compound & space group & theory & result & measured \\
\hline
BaGa$_{2}$Rh$_{2}$ & I4/mmm, no. 139 & r2SCAN meta-GGA & calculated density 7.71 g/cm^3; cohesive energy 4.43 eV atom⁻¹; electronic DOS g(E$_{F}$) 0.303 per eV per atom & - \\
FLiO$_{3}$S & P1, no. 1 & r2SCAN meta-GGA & calculated density 1.76 g/cm^3; E$_{hull}$ (compound itself excluded from the hull) 33 meV per atom; cohesive energy 4.21 eV atom⁻¹ & - \\
CrPSc & Pnma, no. 62 & r2SCAN meta-GGA & calculated density 4.58 g/cm^3; E$_{hull}$ (compound itself excluded from the hull) 129 meV per atom; cohesive energy 4.63 eV atom⁻¹; electronic DOS g(E$_{F}$) 0.72 per eV per atom & - \\
As$_{2}$F$_{2}$HfO$_{6}$ & P-3, no. 147 & r2SCAN meta-GGA & calculated density 4.42 g/cm^3; E$_{hull}$ (compound itself excluded from the hull) 28 meV per atom; cohesive energy 5.04 eV atom⁻¹ & - \\
InS$_{2}$Ta & P2$_{1}$/m, no. 11 & r2SCAN+rVV10 & calculated density 7.08 g/cm^3; E$_{hull}$ (compound itself excluded from the hull) 103 meV per atom; cohesive energy 5.20 eV atom⁻¹; electronic DOS g(E$_{F}$) 0.43 per eV per atom & - \\
BiFeO$_{3}$ & Cc, no. 9 & r2SCAN meta-GGA & calculated density 7.70 g/cm^3; E$_{hull}$ (compound itself excluded from the hull) 5 meV per atom; cohesive energy 4.58 eV atom⁻¹ & BiFeO3 (R3c): density = 8.31 g/cm³ (polycrystal, pycnometer) \\
GaIrSe & Pmn2$_{1}$, no. 31 & r2SCAN meta-GGA & calculated density 10.67 g/cm^3; E$_{hull}$ (compound itself excluded from the hull) 91 meV per atom; cohesive energy 4.57 eV atom⁻¹ & - \\
Li$_{2}$SrTe$_{2}$ & I4/mmm, no. 139 & DFT (PBE) & calculated density 4.39 g/cm^3; E$_{hull}$ (compound itself excluded from the hull) 91 meV per atom; cohesive energy 3.17 eV atom⁻¹ & - \\
Na$_{2}$PbS$_{2}$ & Pbcn, no. 60 & r2SCAN+rVV10 & calculated density 4.30 g/cm^3; E$_{hull}$ (compound itself excluded from the hull) 77 meV per atom; cohesive energy 3.26 eV atom⁻¹ & - \\
AuCoCs$_{2}$F$_{6}$ & I4/mmm, no. 139 & r2SCAN+U & calculated density 5.78 g/cm^3; E$_{hull}$ (compound itself excluded from the hull) 98 meV per atom & - \\
WMoNi2P4 & P-6m2 & r2SCAN meta-GGA & calculated density 8.07 g/cm^3; E$_{hull}$ (compound itself excluded from the hull) 0 meV per atom; cohesive energy 5.12 eV atom⁻¹; electronic DOS g(E$_{F}$) 0.25 per eV per atom & - \\
AgMnO$_{2}$ & I-42d, no. 122 & r2SCAN+U & calculated density 6.47 g/cm^3; E$_{hull}$ (compound itself excluded from the hull) 283 meV per atom & - \\
Cl$_{4}$W & P2$_{1}$/c, no. 14 & r2SCAN+rVV10 & calculated density 4.63 g/cm^3; E$_{hull}$ (compound itself excluded from the hull) 123 meV per atom; cohesive energy 3.72 eV atom⁻¹ & Cl4W (C2/m): cohesive energy = 3.76 eV per atom (heats of formation); Cl4W (orthorhombic): density = 4.624 g/cm³ \\
NO3Cl & P21 & rev-vdW-DF2 & calculated density 1.91 g/cm^3; E$_{hull}$ (compound itself excluded from the hull) 42 meV per atom & - \\
Co$_{17}$Sr$_{2}$ & R-3m, no. 166 & DFT (PBE) & calculated density 7.73 g/cm^3; E$_{hull}$ (compound itself excluded from the hull) 109 meV per atom; cohesive energy 4.55 eV atom⁻¹; electronic DOS g(E$_{F}$) 1.06 per eV per atom & - \\
TiVMoB6 & P-6m2 & r2SCAN meta-GGA & calculated density 5.77 g/cm^3; E$_{hull}$ (compound itself excluded from the hull) 47 meV per atom; cohesive energy 6.52 eV atom⁻¹; electronic DOS g(E$_{F}$) 0.38 per eV per atom & - \\